{"compound": "gas-phase electron-impact dissociative ionization AgBr + e⁻ → Br⁺ + Ag + 2e⁻", "method": "r2SCAN-D4//ωB97X-D3(BJ)", "remark": "not checked against measurements; includes a large, rough spin-orbit shift", "thermodynamic energy threshold E_thr at 0 K [eV]": 14.65}
{"compound": "gaseous B(AsH3)⁻", "system": "triplet, in loosely held pieces, anion of: (arsine)boron", "method": "ωB97X-D3(BJ)", "net atomic charge of boron in the Hirshfeld scheme [e]": -0.52, "Hirshfeld atomic spin population of boron": 1.30}
{"compound": "S-decorated Σ7 (21-30)[0001] STGB of HCP Ru", "system": "sitting substitutionally on Ru positions, solute excess counted as 1.64 solute atoms per nm²", "method": "r2SCAN + Landauer transport", "remark": "this method missed its lab check on pure metals' clean boundaries; may not be converged", "added area-specific resistance vs. the undoped boundary [fΩ m²]": 0.128, "specific resistance (resistance × area) [fΩ m²]": 0.704, "average electron reflection coefficient [%]": 50.8, "area-normalized Landauer conductance [×10¹⁵ S/m²]": 0.7216}
{"compound": "a Si vacancy near the interface of SiO2 on Si(001) under 1.5% biaxial compression", "system": "7.7 Å into the Si from interface 1, at a site bonded to 4 Si", "method": "DFT-HSE06", "remark": "one site in one model", "spin-only total magnetic moment of the supercell, charge state -1 [μ_B]": 1, "closest Si–Si distance across the vacancy at charge -1 [Å]": 2.58, "largest atomic Hirshfeld spin population, on Si, charge state -1 [μ_B]": 0.18}